DFT results

DD-r²SCAN run on monoclinic hafnium oxide in P21/c, vacancy–Sc defect pair (V_O–Sc_Hf), on the O site with 4 Hf neighbours at a mean 2.20 Å, net spin 0 μB at charge -1 and 1 μB at charge -2 (remark: the pair isn't bound at some charges; the host also self-traps holes; such values missed their lab check) finished: luminescence band width at 0 K for capture of a hole by the defect with charge -2 = 0.47 eV
DD-r²SCAN run on HZO in Pc, zirconium–oxygen divacancy (V_Zr–V_O), on the O site with 1 Hf + 2 Zr neighbours at a mean 2.11 Å, net spin 1 μB at charge +1 and 0 μB at charge 0, in a metastable form at charge +1 (remark: such values missed their lab check) finished: emission FWHM at 0 K for electron capture in charge state +1 = 0.58 eV
r²SCAN run on diamond cubic silicon in Fd-3m, N–Ge defect pair (N_i–Ge_Si), net spin 1 μB at charge 0 and 0 μB at charge -1, in a metastable form at charge -1 (remark: one charge would lose its carrier to a band; such values missed their lab check) finished: luminescence band width at 0 K for capture of a hole by the defect with charge -1 = 0.13 eV